{"formula": "BaF2(111) with a La(001) overlayer", "xc": "r2SCAN+rVV10 with HSE06 band edges", "Schottky barrier Φ_n [eV]": 1.48}
{"formula": "InGaP2(001) contacted by TiB", "xc": "r2SCAN with HSE06 band edges", "remark": "this method failed its lab check", "Schottky barrier Φ_n [eV]": 0.68, "Schottky barrier Φ_p [eV]": 1.06}
{"formula": "BAs(001) contacted by Mo3Si", "xc": "r2SCAN with HSE06 band edges", "remark": "this method failed a lab check: a barrier's change between two contacts on one III–V crystal; this method failed a lab check: a barrier's change between two nitrides or other such compounds on Si or Ge", "Schottky barrier Φ_n [eV]": 1.07, "Schottky barrier Φ_p [eV]": 0.69}
{"formula": "TiB on diamond(111)", "xc": "r2SCAN with HSE06 band edges", "remark": "this method failed its lab check", "Schottky barrier Φ_n [eV]": 3.78, "Schottky barrier Φ_p [eV]": 1.52}
{"formula": "a-Si0.6Al0.4O1.8 on top of Ge", "xc": "r2SCAN with hybrid band edges, after melting in r2SCAN", "remark": "this method failed its lab check", "conduction-band offset (Si0.6Al0.4O1.8 minus Ge) [eV]": 4.176, "valence-band offset (Ge minus Si0.6Al0.4O1.8) [eV]": 3.915}
{"formula": "monoclinic Ni3Sn4(001)/monoclinic Li3TaO4(001) Schottky contact", "xc": "r2SCAN+rVV10 with HSE06 band edges", "remark": "this method failed a lab check: a barrier's change between two metals on one substrate", "Schottky barrier Φ_n [eV]": 1.98, "Schottky barrier Φ_p [eV]": 4.17}
{"formula": "SrF2(110) with a TiN(001) overlayer", "xc": "r2SCAN+rVV10 with HSE06 band edges", "Schottky barrier Φ_n [eV]": 2.10}
{"formula": "La on AlP(110)", "xc": "r2SCAN with HSE06 band edges", "remark": "this method failed a lab check: a barrier's change between two contacts on one III–V crystal; this method failed a lab check: a barrier's change between two nitrides or other such compounds on Si or Ge", "Schottky barrier Φ_n [eV]": 0.56, "Schottky barrier Φ_p [eV]": 1.69}